Simulation summary

* gas-phase reaction CH3C(CH2)CH3 → CH3C(CH2)CH2 + H: PBE0-D3(BJ) ΔH_r(T = 298 K) 355.5 kJ mol⁻¹, ΔS_rxn (298 K, 1 bar) 137 J/(mol K)
* clean (100) facet of the cubic polymorph of TaN (distorted structure), surface Ta atom (bonded to H and 5 N, and to Si of the adsorbate; 0.6 Å below the adsorbate-free surface's top heavy atom; one of 2 alike) beside reacted Si2H6 (split into 2 × SiH3 (on Ta)), 0.65 nm⁻² coverage: RPBE ΔSCF on r2SCAN+rVV10 geometries (remark: its lab check passed, but had no case like this; the thin slab distorts; the surface is metastable, as it has a lower form; the slab is probably too thin, so it may be 0.4 eV off; other products may be lower) Ta 4f7/2 BE shift from the substrate signal -0.26 eV
* gas-phase dissociative ionization e⁻ + CrCp2 → CrCp + Cp⁺ + 2 e⁻: ωB97M-V//ωB97X-D3(BJ) (remark: not checked against measurements) thermochemical threshold E_th(0 K) 12.13 eV
* hydroxyl-terminated wurtzite-type ZnO(10-10) with 3.0 terminal and 3.0 bridged OH per nm² plus 3.0 coadsorbed H2O per nm², band of the bend of OH bonded to Zn (mixed with the torsion of OH2 bonded to Zn; 4 modes per cell), supercell cross-section 1.3 nm²: GGA-PBEsol (remark: not checked against measurements) integrated IR absorption intensity per cell, polarised along the surface normal 16 km/mol
* HfO2:Ba (3.12 cat%) in the monoclinic P21/c phase with compensating V_O on 1.56% of sites, lattice-matched to the polar phase's (001) plane under +3% biaxial strain, own minimum-energy orientation, cation disorder from a single Hf31BaO63 SQS: r2SCAN+rVV10 (remark: not checked against measurements) energy difference from the polar Pca2_1 film, E − E_film(Pca2_1) -88.2 meV per formula unit
* SiCl4 adsorbed on bare Al(111), coverage 0.91 per nm², intact: r2SCAN+rVV10 (remark: at best metastable, as a reacted form is lower in r2SCAN+rVV10; some Bader basins are ill defined) Bader net charge on the adsorbed molecule or its fragments -0.06 e
* pentatitanium trisilicide (Ti5Si3) in No. 193, N_Si: r²SCAN (remark: not checked against measurements) formation energy above that of the most favorable N site, at the Ti-rich extreme where the formation energy of a native defect falls to zero 2.17 eV, formation energy above that of the most favorable N site, at the Si-rich extreme where the formation energy of a native defect falls to zero 4.79 eV, formation energy above that of the most favorable N site, for chemical potentials at the middle of their allowed range 3.48 eV
* gaseous V(SiH3)Cl2, name: dichloro(silyl)vanadium: ωB97M-V//ωB97X-D3(BJ) (remark: not checked against measurements) adiabatic ionization potential with rearrangement of the cation 7.18 eV
* amorphous SiO2 surface with an OH density of 4.1 nm⁻², etch step (*O)SiF3 + HF(g) → *OH + SiF4(g) (HF breaking the last Si-O back bond; once the site has reacted with 2 HF), Si site with initial d(Si–F) = 1.57, 1.57, 1.57 Å and d(Si–O) = 1.59 Å, 1.45 nm² supercell: ωB97M-V//r2SCAN+rVV10 (remark: not checked against measurements; a better way to the gas may need less; one patch of a glass that a learned potential made; one site of one small amorphous model; the surface is metastable, as it has a lower form) reaction energy of the product desorption step 0.38 eV
* silicon (100) surface in the 2×1 reconstruction with one hydrogen atom bonded to each dimer atom, surface Si atom (bonded to H and 2 Si, and to In of the adsorbate; 0.1 Å above the adsorbate-free surface's top heavy atom) beside reacted InCl3 (inserted into a surface Si-Si bond), 0.85 nm⁻² coverage: r2SCAN on r2SCAN+rVV10 geometries (remark: other products may be lower) ground-state Bader charge of Si 0.50 e, Bader charge on Si in the core-hole state, including the charge of the hole -0.60 e
* formation of neutral [CoF(OH)(H2O)4] and H⁺ from the [CoF(H2O)5]⁺ cation in water: ωB97M-V/SMD//B3LYP-D4 with 12 explicit outer waters (remark: this method missed its lab check; the method's mean absolute error on like measurements is 1.6 log units) pK_a at 25 °C 9.8, standard free energy of reaction (ΔG°_r, 25 °C) 56.0 kJ mol⁻¹
* SiH2CH3(a) → CH3(a) + SiH2(a) on the ruthenium (0001) surface: r2SCAN+rVV10//rev-vdW-DF2 (remark: not checked against measurements; a bond is so stretched that an adsorbate may be little more than its pieces) energy of reaction with all species adsorbed separately 0.40 eV
* TaF5 on the bare cobalt (0001) surface, 1.19 intact molecules per nm²: r2SCAN+rVV10 Bader net charge on the adsorbed molecule or its fragments -0.48 e, adsorbate-induced work function change 0.76 eV, absolute Hirshfeld spin moment of the adsorbate 0.22 Bohr magnetons
* amorphous In-Ga oxide (In:Ga = 3:1), In atom (bonded to 5 O at 2.10 to 2.18 Å), defect-free, quenched sample 4: HSE06 on r2SCAN geometries (remark: such values missed their lab check, which had only other elements; a learned potential made the glass) ¹¹⁵In quadrupolar coupling constant C_Q 150 MHz
* gallium phosphide (GaP) in No. 186, extrinsic stacking fault on (0001), periodic images 54 Å apart: TASK on r2SCAN geometries (remark: not checked against measurements; a shift away from the gap comes only from the repetition) computed band-gap shrinkage 0.017 eV, ΔE_v relative to the perfect crystal -0.009 eV, E_CBM − E_CBM(perfect crystal) -0.026 eV
* OH/C54-TiSi2(001) adsorption system with a bare substrate, 0.64 intact molecules per nm²: r2SCAN+rVV10 (remark: the thin slab distorts; the surface is metastable, as it has a lower form) surface deformation energy 0.30 eV, adsorbate distortion energy 0.01 eV, E_int between the deformed adsorbate and surface -4.68 eV, ΔE_c,nl on adsorption (nonlocal dispersion term) -0.08 eV, change in zero-point energy upon adsorption 0.09 eV, top harmonic vibrational wavenumber of the adsorbate 3887 cm^-1
* the gas-phase dissociative ionization e⁻ + TeO2(OH)2 → TeO2(OH) + OH⁺ + 2 e⁻: B2GP-PLYP-D3(BJ)//ωB97X-D3(BJ) (remark: not checked against measurements) thermochemical threshold E_th(0 K) 15.72 eV
* gaseous GeCl2I2, name: dichlorodiiodogermane: B2GP-PLYP-D3(BJ)//ωB97X-D3(BJ) (remark: not checked against measurements; probably a little low, as the bonds to iodine come out too short) VEA 1.31 eV, VDE of the anion 3.22 eV
* the aqueous cleavage of the Si-F bond of Si(OH)3-F by H3PO4, 3 further explicit waters, etchant at 1 mol/L, associative path: LC-ωPBE-D3(BJ)/SMD//B3LYP-D4 (remark: this method missed its lab check; the change with temperature is unreliable) log10 of the per-bond transition state theory rate in s⁻¹ at 80 °C in 1 M etchant 1.1, log10 of the per-bond transition state theory rate in s⁻¹ at 160 °C in 1 M etchant 1.1
* a-Si3N4 with 4.3 NH2/nm² and 4.3 NH/nm², trichloro(cyclopentadienyl)hafnium adsorbed on a full inhibitor layer of acetic acid (bound by AcOH + NH2* → C2H3O2* + NH3; 4.3 per nm²), less one molecule per cell,, A = 1.16 nm², P = 10 Pa: transition-state theory on ωB97M-V//r2SCAN+rVV10 (remark: not checked against measurements; one patch of a glass that a learned potential made; the slab has a lower form; with estimated vibrations) log10 of the equilibrium site occupancy (fraction of sites) by the intact molecule at 250 °C, neglecting reactions 0.0
* scandium trialuminide (Al3Sc) in No. 221, randomly placed interstitial C atoms, c = 5.8/100 per lattice site: r2SCAN on PBEsol geometries approximate percentage of the projected density of states at E_F on Sc atoms 63 %, approximate percentage of the projected density of states at E_F on Al atoms 33 %, approximate percentage of the projected density of states at E_F on C atoms 5 %
* H2O* dissociation to OH* and H* on the Al/Ni-terminated NiAl(110) surface at a preadsorbed O coverage of 10.7 nm⁻², cell cross-section 0.94 nm^2: rev-vdW-DF2 (remark: the barrier may be too high, as the path starts above the reactants' lowest state; the surface itself rearranges) oxygen-hydrogen distance in the activated complex (bond being broken) 1.31 angstrom, magnitude of the imaginary frequency at the transition state in the rigid-slab approximation 1135 cm^-1, net atomic Bader charges summed over the adsorbate in the transition state -0.51 e, zero-point energy contribution to the forward activation barrier -0.21 eV
* MeCp adsorbed on Rh(211): rev-vdW-DF2 closest C(ads)–Rh(surf) contact 2.17 angstrom, d_max(C-C) within the adsorbate 1.50 angstrom
* ferroelectric orthorhombic hafnium oxide, K diffusing interstitially, path: the lowest for long-range travel along one line, charge +1: r²SCAN (remark: a rival form or path lies close; not checked against measurements) E_m(ΔV/V_0 = -1.5%, hydrostatic strain) 1.712 eV, E_m(ΔV/V_0 = +1.5%, hydrostatic strain) 1.617 eV, E_m at -2% biaxial (001) in-plane strain 1.549 eV, E_m at +2% biaxial (001) in-plane strain 1.840 eV, migration energy at -1% strain under uniaxial stress along [100] 1.616 eV, migration energy at +1% strain under uniaxial stress along [100] 1.715 eV
* Zr2Al3 in Fdd2, r2SCAN structure, axes c < a < b: GGA-PBEsol (ρ₀λ)_a, constant mean free path 22.2 ×10⁻¹⁶ Ω m², (ρ₀λ)_b, constant mean free path 29.3 ×10⁻¹⁶ Ω m², product of bulk resistivity and electron mean free path for current along c, with constant mean free path 13.9 ×10⁻¹⁶ Ω m², ρλ product (constant mean free path, from the direction-averaged conductivity) 19.9 ×10⁻¹⁶ Ω m²
* the reaction SiHF2* → SiHF* + F* on Si-terminated Mo3Si(110): r2SCAN+rVV10//rev-vdW-DF2 (remark: the same calculation in rev-vdW-DF2 missed its lab check) forward barrier E_a,fwd, referenced to the adsorbed reactant 0.48 eV
* alpha-alumina in No. 167, Ge_Al: G0W0 from r2SCAN + r2SCAN relaxation energies (remark: a charge may not be stable; the host's gap may be too narrow; not converged with the cell's size; not checked against measurements) ε(-/2-) − E_v 8.98 eV
* SiHMe3 adsorbed on AlN(0001), with NH2 on three in four of the top Al atoms and NH3 on the rest, 1.00 intact molecules per nm²: r2SCAN+rVV10 (remark: the slab has an unscreened polarization field) Bader net charge on the adsorbed molecule or its fragments 0.00 e, vacuum energy level shift on adsorption 0.04 eV
* gas-phase bond fission of SiHClBrI yielding SiHClI + Br: r2SCAN-D4//ωB97X-D3(BJ) (remark: not checked against measurements) dissociation energy at 0 K 3.77 eV
* gas-phase reaction MoOF4 + Si(NH2)4 → Mo(OSi(NH2)3)(NH2)F4, second reactant: a molecular model of an amino group; surface modeled: silicon nitride: transition-state theory with Eckart tunneling on PW6B95-D3(BJ)//ωB97X-D3(BJ) (ωB97X-V for some structures) (remark: not checked against measurements; part of the path wasn't followed, so the barrier may be higher) base-10 logarithm of the limiting high-pressure rate constant k_∞ in cm³ molecule⁻¹ s⁻¹ at 100 °C -23.4, base-10 logarithm of the limiting high-pressure rate constant k_∞ in cm³ molecule⁻¹ s⁻¹ at 200 °C -21.6, base-10 logarithm of the limiting high-pressure rate constant k_∞ in cm³ molecule⁻¹ s⁻¹ at 300 °C -20.5, base-10 logarithm of the limiting high-pressure rate constant k_∞ in cm³ molecule⁻¹ s⁻¹ at 400 °C -19.6
* gas-phase ion-pair formation e⁻ + Si(NEt2)2 → Si(NEt2)⁻ + NEt2⁺ (rearranged) + e⁻: ωB97M-V//ωB97X-D3(BJ) (remark: not checked against measurements; a ground state's spin is unsure) thermochemical threshold E_th(0 K) 8.56 eV
* freestanding ZrO2 membrane with (001) faces and 3 cation layers, derived from the tetragonal P42/nmc polymorph, orientation given in the axes of a 3.6 × 3.6 × 5.2 Å cell, both faces clean: r2SCAN+rVV10 (remark: this method missed its lab check) relative change in interlayer spacing from the bulk value for cation layers 1 and 2 (layer 1 at the surface, mean of the two faces) 2.1 %